DFT results

## RuAl (Pm3̄m), silver diffusing by the vacancy mechanism, occupying the Ru lattice site, associated with a missing Ru atom
RPBE on r2SCAN geometries results
remark: the same calculation in r2SCAN missed its lab check; an upper bound
activation energy of diffusion at a fixed vacancy concentration: 2.03 eV

## NiAl (Pm3̄m), cobalt diffusing by the vacancy mechanism, occupying the Ni lattice site, associated with a missing Ni atom
optB86b-vdW on r2SCAN geometries results
remark: the same calculation in r2SCAN missed its lab check; an upper bound
activation energy of diffusion at a fixed vacancy concentration: 2.95 eV